Simulation summary

Formula	Case	Theory	Remark	Valence band maximum of the slab's upper half relative to vacuum [eV]	Vacuum-referenced CBM projected on the upper half of the slab [eV]
reconstructed fluorinated monoclinic HfO2(-111) surface bearing F, after replacement of 1.5 O atoms per nm² with 2 F each	1.31 nm² cell	HSE06//r2SCAN+rVV10	a rebuilt layer, which a real surface needn't reach	-11.10	-4.30